Crystal & System & Method & Germanium-iodine distance in the transition-state geometry, for the bond that forms [Å] & Ge-Ge distance at the transition state, a bond that the reaction breaks [Å] & Lower bound on the imaginary frequency of the transition state [cm^-1] \\
\hline
mono-H-terminated Ge(110), one H per top-layer Ge & etch step (*Ge)(*GeH)2GeI + I(g) → (*GeH)2GeI2 + *Ge• (I• breaking the Ge-Ge back bond), 1.36 nm² cell & r2SCAN+rVV10 & 3.02 & 2.75 & 76 \\